Computed values

alpha-Al$_2$O$_3$ (No. 167), Rh incorporated on the Al sublattice (Rh$_{Al}$), neutral, defect concentration 1 × 10²⁰ cm⁻³
functional: HSE06 (partly with r2SCAN force constants) + T-matrix and Boltzmann transport
remark: the same calculation in r2SCAN missed its lab check
mean phonon-defect scattering rate τ⁻¹ at 2 THz from the force-constant perturbation V$_K$ alone: 0.19 ns⁻¹
mean phonon-defect scattering rate τ⁻¹ at 3 THz from the force-constant perturbation V$_K$ alone: 0.97 ns⁻¹
mean phonon-defect scattering rate τ⁻¹ at 4 THz from the force-constant perturbation V$_K$ alone: 3.0 ns⁻¹
mean phonon-defect scattering rate τ⁻¹ at 6 THz from the force-constant perturbation V$_K$ alone: 14 ns⁻¹
mean phonon-defect scattering rate τ⁻¹ at 8 THz from the force-constant perturbation V$_K$ alone: 30 ns⁻¹
mean phonon-defect scattering rate τ⁻¹ at 12 THz from the force-constant perturbation V$_K$ alone: 72 ns⁻¹

C (No. 227), substitutional Cu dopant (Cu$_{C}$), charge state 0, 3 unpaired spins, defect concentration 1e20 cm⁻³
functional: HSE06 (partly with r2SCAN force constants) + T-matrix and Boltzmann transport
remark: the same calculation in r2SCAN missed its lab check; leaves out scattering by the defect's spin or reorientation; from a small supercell, whose images affect the defect strongly
mean phonon-defect scattering rate τ⁻¹ at 4 THz from the force-constant perturbation V$_K$ alone: 0.23 ns⁻¹
mean phonon-defect scattering rate τ⁻¹ at 6 THz from the force-constant perturbation V$_K$ alone: 1.3 ns⁻¹
mean phonon-defect scattering rate τ⁻¹ at 8 THz from the force-constant perturbation V$_K$ alone: 5.1 ns⁻¹
mean phonon-defect scattering rate τ⁻¹ at 12 THz from the force-constant perturbation V$_K$ alone: 150 ns⁻¹
mean phonon-defect scattering rate τ⁻¹ at 16 THz from the force-constant perturbation V$_K$ alone: 130 ns⁻¹
mean phonon-defect scattering rate τ⁻¹ at 24 THz from the force-constant perturbation V$_K$ alone: 97 ns⁻¹

monoclinic HfO$_2$ (No. 14), Na incorporated on the Hf sublattice (Na$_{Hf}$), 1E20 defects/cc, defect charge -3, free-carrier scattering off
functional: r2SCAN + T-matrix and Boltzmann transport
remark: this method missed its lab check on dopants that give free carriers; the defect's scattering is probably a little low; the host's anharmonic force constants fit less well than usual
mean phonon-defect scattering rate τ⁻¹ at 1.5 THz from the force-constant perturbation V$_K$ alone: 7.7 ns⁻¹
mean phonon-defect scattering rate τ⁻¹ at 2 THz from the force-constant perturbation V$_K$ alone: 46 ns⁻¹
mean phonon-defect scattering rate τ⁻¹ at 3 THz from the force-constant perturbation V$_K$ alone: 110 ns⁻¹
mean phonon-defect scattering rate τ⁻¹ at 4 THz from the force-constant perturbation V$_K$ alone: 86 ns⁻¹
mean phonon-defect scattering rate τ⁻¹ at 6 THz from the force-constant perturbation V$_K$ alone: 110 ns⁻¹
mean phonon-defect scattering rate τ⁻¹ at 8 THz from the force-constant perturbation V$_K$ alone: 100 ns⁻¹

GaP, Ge incorporated on the P sublattice (Ge$_{P}$), 1E20 defects/cc, defect charge -1, free-carrier scattering off
functional: r2SCAN + T-matrix and Boltzmann transport
remark: this method missed its lab check on dopants that give free carriers; the defect's scattering is probably a little low
mean phonon-defect scattering rate τ⁻¹ at 0.5 THz from the force-constant perturbation V$_K$ alone: 0.0010 ns⁻¹
mean phonon-defect scattering rate τ⁻¹ at 1 THz from the force-constant perturbation V$_K$ alone: 0.018 ns⁻¹
mean phonon-defect scattering rate τ⁻¹ at 1.5 THz from the force-constant perturbation V$_K$ alone: 0.12 ns⁻¹
mean phonon-defect scattering rate τ⁻¹ at 2 THz from the force-constant perturbation V$_K$ alone: 0.70 ns⁻¹
mean phonon-defect scattering rate τ⁻¹ at 3 THz from the force-constant perturbation V$_K$ alone: 20 ns⁻¹

Si, substitutional O dopant (O$_{Si}$), zero net charge, vacancy-interstitial-type complex with oxygen off-center, concentration 1x10^20 cm^-3
functional: PBEsol (partly with r2SCAN force constants) + T-matrix and Boltzmann transport
remark: the same calculation in r2SCAN missed its lab check; from a small supercell, whose images affect the defect strongly
mean phonon-defect scattering rate τ⁻¹ at 1 THz from the force-constant perturbation V$_K$ alone: 1.6 ns⁻¹
mean phonon-defect scattering rate τ⁻¹ at 1.5 THz from the force-constant perturbation V$_K$ alone: 35 ns⁻¹
mean phonon-defect scattering rate τ⁻¹ at 2 THz from the force-constant perturbation V$_K$ alone: 210 ns⁻¹
mean phonon-defect scattering rate τ⁻¹ at 3 THz from the force-constant perturbation V$_K$ alone: 130 ns⁻¹
mean phonon-defect scattering rate τ⁻¹ at 4 THz from the force-constant perturbation V$_K$ alone: 120 ns⁻¹
mean phonon-defect scattering rate τ⁻¹ at 6 THz from the force-constant perturbation V$_K$ alone: 120 ns⁻¹

AlN, Sn incorporated on the Al sublattice (Sn$_{Al}$), 1E20 defects/cc, defect charge -1, free-carrier scattering off
functional: PBEsol (partly with r2SCAN force constants) + T-matrix and Boltzmann transport
remark: the same calculation in r2SCAN missed its lab check on dopants that give free carriers; the defect's scattering is probably a little low
mean phonon-defect scattering rate τ⁻¹ at 2 THz from the force-constant perturbation V$_K$ alone: 6.1 ns⁻¹
mean phonon-defect scattering rate τ⁻¹ at 3 THz from the force-constant perturbation V$_K$ alone: 150 ns⁻¹
mean phonon-defect scattering rate τ⁻¹ at 4 THz from the force-constant perturbation V$_K$ alone: 240 ns⁻¹
mean phonon-defect scattering rate τ⁻¹ at 6 THz from the force-constant perturbation V$_K$ alone: 92 ns⁻¹
mean phonon-defect scattering rate τ⁻¹ at 8 THz from the force-constant perturbation V$_K$ alone: 120 ns⁻¹
mean phonon-defect scattering rate τ⁻¹ at 12 THz from the force-constant perturbation V$_K$ alone: 110 ns⁻¹

wurtzite GaN (P63mc), Fe on Ga's site, neutral, 5 unpaired electrons, 1e20 defects/cm³
functional: PBEsol (partly with r2SCAN force constants) + T-matrix and Boltzmann transport
remark: the same calculation in r2SCAN missed its lab check; leaves out scattering by the defect's spin or reorientation
mean phonon-defect scattering rate τ⁻¹ at 1 THz from the force-constant perturbation V$_K$ alone: 0.016 ns⁻¹
mean phonon-defect scattering rate τ⁻¹ at 1.5 THz from the force-constant perturbation V$_K$ alone: 0.078 ns⁻¹
mean phonon-defect scattering rate τ⁻¹ at 2 THz from the force-constant perturbation V$_K$ alone: 0.24 ns⁻¹
mean phonon-defect scattering rate τ⁻¹ at 3 THz from the force-constant perturbation V$_K$ alone: 1.1 ns⁻¹
mean phonon-defect scattering rate τ⁻¹ at 4 THz from the force-constant perturbation V$_K$ alone: 5.0 ns⁻¹
mean phonon-defect scattering rate τ⁻¹ at 6 THz from the force-constant perturbation V$_K$ alone: 10 ns⁻¹

4H-CSi, Ga incorporated on the C sublattice (Ga$_{C}$), 4H structure, defect on C_h with net charge +1 and 2 unpaired electrons, carrier scattering not included, 1e20 defects per cm³
functional: PBEsol (partly with r2SCAN force constants) + T-matrix and Boltzmann transport
remark: the same calculation in r2SCAN missed its lab check on dopants that give free carriers; the defect's scattering is probably a little low; leaves out scattering by the defect's spin or reorientation; from a small supercell, whose images affect the defect strongly; sensitive to a small gap between the defect's levels
mean phonon-defect scattering rate τ⁻¹ at 2 THz from the force-constant perturbation V$_K$ alone: 1.3 ns⁻¹
mean phonon-defect scattering rate τ⁻¹ at 3 THz from the force-constant perturbation V$_K$ alone: 8.1 ns⁻¹
mean phonon-defect scattering rate τ⁻¹ at 4 THz from the force-constant perturbation V$_K$ alone: 34 ns⁻¹
mean phonon-defect scattering rate τ⁻¹ at 6 THz from the force-constant perturbation V$_K$ alone: 340 ns⁻¹
mean phonon-defect scattering rate τ⁻¹ at 8 THz from the force-constant perturbation V$_K$ alone: 210 ns⁻¹
mean phonon-defect scattering rate τ⁻¹ at 12 THz from the force-constant perturbation V$_K$ alone: 120 ns⁻¹